First-principles data

With rev-vdW-DF2, we obtain for the reaction Al(N(CH3)2)(hfac)* → Al(hfac)* + N(CH3)2* on Al/Cu-terminated θ-CuAl2(101) (hfac: hexafluoroacetylacetonate) (remark: this method puts whole depositions too far uphill) a reaction energy E_rxn, non-interacting separate adsorbates of 0.58 eV.

With r2SCAN+rVV10, we obtain for the band of the rock of CH3 bonded to Si (the 3rd highest in wavenumber of 3 such; one mode per cell) at the reacting site after the step SiMe3(NMe2) → SiMe3* + NMe2* on bare β-Si3N4(0001) (1.5 nm² cell) (remark: not checked against measurements; the product may have lower forms) an infrared intensity I⊥ (per cell, field perpendicular to the surface plane) of 0.7 km/mol.

With rev-vdW-DF2, we obtain for atomic F on the Al-terminated NiAl(100) surface (1.5 F atoms/nm², most stable site) an imaginary vibrational frequency of F in the fixed host (lowest of three modes) of 55 cm⁻¹, a second lowest of the three F normal-mode frequencies in a rigid host of 23 1/cm and a wavenumber ν̃ of the highest of three localised fluorine vibrations in a static lattice of 559 1/cm.

With optB88-vdW//rev-vdW-DF2, we obtain for B(ads) on Mo(110) predosed with B to 24.0 atoms per nm² (1.75 nm² cell) (remark: the same calculation in rev-vdW-DF2 missed its lab check on clean surfaces; the search may have missed a lower arrangement of the layer) a ΔEf [BH3(g)/H2(g) reference] of -1.86 eV.

With hybrid DFT (HSE06), we obtain for an O vacancy with added 2 H near the interface of SiO2 on the polar faces of 4H-SiC (2.6 Å into the amorphous SiO2 from interface 1, the Si face, (0001), of 4H-SiC against SiO2) (remark: one site in one model; includes a wider rearrangement of the stack; its rebonding leaves an atom further out short of a bond; not checked against measurements) an EB (positive = exothermic binding) from 2 atomic H, same charge +2 on both sides of the reaction of 5.66 eV and a binding energy (positive if bound) relative to 2 free H atoms (Fermi level at the VBM of 4H-SiC) of 5.66 eV.

With DFT (r2SCAN), we obtain for an O atom (bonded to 4 Zn; 3.56 Å from the defect) at interstitial H (charge -1; as a hydroxyl; nearest metals Zn at 2.5 Å, In at 2.5 Å, Zn at 2.6 Å, In at 2.7 Å and Zn at 2.7 Å) in amorphous In-Zn oxide (In:Zn = 1:3) (remark: such values missed their lab check; a learned potential made the glass; it may ionize in a larger cell; metals trap two of the electrons, and in HSE06 such forms are almost never as stable as charge +1) a ¹⁷O quadrupole coupling constant (C_Q) of -2.63 MHz and an EFG asymmetry parameter η of 0.47.

With DFT (PBEsol), we obtain for the band of the Hf-O stretch of O bonded to Hf and two In (one mode per cell) at the reacting site after the step HfCl4 → HfCl3* + Cl* on bare In2O3(111) (bixbyite, Ia-3) (1.8 nm² cell) (remark: not checked against measurements; the product may have lower forms) an infrared intensity I⊥ (per cell, field perpendicular to the surface plane) of 110 km/mol.

With PBEsol ΔSCF on r2SCAN+rVV10 geometries, we obtain for an N atom (bonded to H, C and Si, and to Zr of the surface) of intact adsorbed SiH2(NHtBu)2 on hydroxylated monoclinic ZrO2(-111) surface (4.5 bridging OH/nm²) (coverage 0.75 per nm²) (remark: its lab check passed, but had no case like this; a bond of the surface opens) a N 1s core-level binding energy (CLBE, from the surface's pre-adsorption vacuum level, aligned to one measured peak) of 403.09 eV.

Calculations on SiH2I2* → SiHI2* + H* on Ni/Si-terminated NiSi(111) with 1.3 iPr-amd per nm² (1.54 nm² cell, iPr-amd: N,N'-diisopropylacetamidinate) with rev-vdW-DF2 (remark: this method missed its lab check on clean surfaces' barriers; an adsorbed state may be short-lived) yield a forward activation barrier from the adsorbed reactant of 0.12 eV.

Calculations on the gas-phase dissociation Si(OMe)3(acac)⁺ → Si(OMe)3⁺ + acac (acac: acetylacetonato) with ωB97M-V//ωB97X-D3(BJ) (remark: not checked against measurements) yield a fragmentation energy at 0 K of 2.39 eV.

With DFT (PBEsol), we obtain for the band of the bend of SiH bonded to three Si (6 modes per cell) at the reacting site after the step Si-H* + Hf(OMe)4 → Si-Hf(OMe)3* + MeOH on 2×1-reconstructed (100) face of silicon with one hydrogen atom chemisorbed on every dimer atom (1.2 nm² cell) (remark: the product may have lower forms) an intensity-weighted average harmonic wavenumber of 586 1/cm.

With HISS + one-dimensional multiphonon theory with HSE06 coupling, we obtain for interstitial Ag in alpha-Al2O3 (space group R-3c) (net spin 1 μB at charge 0 and 0 μB at charge -1, in a metastable form at charge 0) (remark: one charge is never the lowest (negative U); near or past the s-wave limit, so it only shows fast capture; such values missed their lab check badly, and real capture can be far faster) an electron capture cross section by direct multiphonon emission at room temperature for the defect in charge state 0 of 9.1e-14 cm².

Calculations on (111)-oriented polar orthorhombic Hf0.5Zr0.5O2 (space group Pca2_1) between short-circuited (0001)-oriented ruthenium electrodes (6 cation planes thick, ordered alloy, hcp Ru strained to fit the film, abrupt single-domain model, polarization counted from cubic fluorite, with Sc in place of all the outermost cations and 1/2 O removed for each outermost cation at its top interface) with PBEsol with a finer k-mesh on r2SCAN+rVV10 geometries (remark: not checked against measurements) yield an energy of the up-polarized state relative to the down-polarized state of -0.08 J/m2.

With r2SCAN+rVV10, we obtain for Y,H-codoped monoclinic Hf0.5Zr0.5O2 (P21/c) with Y on 6.25% of cation sites and H on 3.12% of anion sites (stress-free, one quasi-random Hf15Zr15Y2O62H2 cell) (remark: not checked against measurements) a shortest pseudocubic lattice parameter of 5.134 Å, an intermediate-length cell edge in the pseudocubic setting of 5.203 Å and a length of the longest pseudocubic cell edge of 5.305 Å.

With PBEsol (partly with r2SCAN force constants) + T-matrix and Boltzmann transport, we obtain for zinc-site cobalt in wurtzite zinc oxide (neutral, 3 unpaired electrons, 1e20 defects/cm³) (remark: the same calculation in r2SCAN missed its lab check; leaves out scattering by the defect's spin or reorientation; the change in the bonds probably reaches beyond the atoms calculated; sensitive to a small gap between the defect's levels) a mean phonon-defect scattering rate at 1.5 THz (force-constant perturbation only) of 0.20 ns⁻¹, a mean phonon-defect scattering rate at 2 THz (force-constant perturbation only) of 0.78 ns⁻¹, a mean phonon-defect scattering rate at 3 THz (force-constant perturbation only) of 6.4 ns⁻¹ and a mean phonon-defect scattering rate at 4 THz (force-constant perturbation only) of 7.6 ns⁻¹.

With r2SCAN+rVV10 on r2SCAN geometries, we obtain for one impact of a neutral 35 eV Ar atom on monolayer of WSe2 (incident along the normal, aimed at a point 0.1 Å from the highest atom, which is Se, on a line that passes 0.10 Å from Se at the top and 1.81 Å from W 1.7 Å below the top, slab at 0 K) (remark: not checked against measurements; one trajectory, not a mean) a ΔE from the pre-impact slab and free projectile to the relaxed slab and everything that left it, at rest of 5.59 eV.